{"formula": "TiRuCoCu", "sg": "Pmmm, No. 47", "xc": "MACE-MPA-0 (machine-learned potential)", "remark": "doubtful: it relaxed to a cell whose proportions differ from the given one's by over 8%", "VRH shear modulus G [GPa]": 65.29, "isotropic Young's modulus in the Voigt–Reuss–Hill (VRH) scheme [GPa]": 176.7, "Voigt-Reuss-Hill Poisson ratio ν_VRH": 0.353, "polycrystalline longitudinal sound velocity [km s⁻¹]": 5.753, "v_t (polycrystal) [km s⁻¹]": 2.740, "Debye temperature from elastic constants [K]": 390.7}
{"formula": "Co₅Ni₄", "sg": "I4/mmm, No. 139", "xc": "EAM (force field)", "VRH shear modulus G [GPa]": 77.46, "isotropic Young's modulus in the Voigt–Reuss–Hill (VRH) scheme [GPa]": 204.1, "elastic constant C11 [GPa]": 299.3, "elastic constant C12 [GPa]": 122.8, "elastic constant C13 [GPa]": 138.1, "elastic constant C33 [GPa]": 283.7}
{"formula": "V₃Ru₂", "sg": "C2/m, No. 12", "xc": "MACE-MPA-0 (machine-learned potential)", "VRH shear modulus G [GPa]": 94.81, "isotropic Young's modulus in the Voigt–Reuss–Hill (VRH) scheme [GPa]": 251.8, "highest phonon frequency at q = 0 for the cell used in the calculation [cm^-1]": 272.2, "Voigt-Reuss-Hill Poisson ratio ν_VRH": 0.328, "polycrystalline longitudinal sound velocity [km s⁻¹]": 6.510, "v_t (polycrystal) [km s⁻¹]": 3.295}
{"formula": "Cr3As2O8", "sg": "P-1", "xc": "MACE-MPA-0 (machine-learned potential)", "remark": "not the ground state", "VRH shear modulus G [GPa]": 32.31, "isotropic Young's modulus in the Voigt–Reuss–Hill (VRH) scheme [GPa]": 81.97, "Voigt-Reuss-Hill Poisson ratio ν_VRH": 0.268, "polycrystalline longitudinal sound velocity [km s⁻¹]": 5.035, "v_t (polycrystal) [km s⁻¹]": 2.833, "Debye temperature from elastic constants [K]": 391.6}
{"formula": "HfSn2PtSe8", "sg": "P2/m", "xc": "vdW-DF2", "VRH shear modulus G [GPa]": 12.29, "isotropic Young's modulus in the Voigt–Reuss–Hill (VRH) scheme [GPa]": 31.89, "Voigt-Reuss-Hill Poisson ratio ν_VRH": 0.297}
{"formula": "CrNb₃C₂N₂", "sg": "P3m1, No. 156", "xc": "MACE-MPA-0 (machine-learned potential)", "VRH shear modulus G [GPa]": 104.2, "isotropic Young's modulus in the Voigt–Reuss–Hill (VRH) scheme [GPa]": 279.5, "elastic constant C11 [GPa]": 450.8, "elastic constant C12 [GPa]": 211.3, "elastic constant C13 [GPa]": 190.7, "elastic constant C33 [GPa]": 552.1}
{"formula": "AgAuCdO₂", "sg": "C2/c, No. 15", "xc": "SevenNet-0 (machine-learned potential)", "VRH shear modulus G [GPa]": 9.64, "isotropic Young's modulus in the Voigt–Reuss–Hill (VRH) scheme [GPa]": 26.34, "Voigt-Reuss-Hill Poisson ratio ν_VRH": 0.366, "polycrystalline longitudinal sound velocity [km s⁻¹]": 2.391, "v_t (polycrystal) [km s⁻¹]": 1.099, "Debye temperature from elastic constants [K]": 138.9}
{"formula": "Mg₃MoO₆", "sg": "R3, No. 146", "xc": "DFT (PBEsol)", "VRH shear modulus G [GPa]": 76.39, "isotropic Young's modulus in the Voigt–Reuss–Hill (VRH) scheme [GPa]": 195.8, "elastic constant C11 [GPa]": 271.2, "elastic constant C12 [GPa]": 111.6, "elastic constant C13 [GPa]": 83.99}